First-principles data

compound  space group  theory  450 nm reflectance [%]  550 nm reflectance [%]  633 nm reflectance [%]  650 nm reflectance [%]
Zr4Rh3Au  Imm2  DFT (r2SCAN)  48  53  55  55
CaIrNiP$_{2}$  I$\bar{4}$m2  DFT (r2SCAN)  40  49  48  48